Calculated properties

Within r2SCAN, rhombohedral ScCr₂Be₆ (space group R-3m) is found to have a computed band gap of 0.00 eV.
Within HSE06 with spin-orbit coupling, trigonal La₂BiH₃ (space group P-3m1) is found to have a computed band gap of 0.76 eV.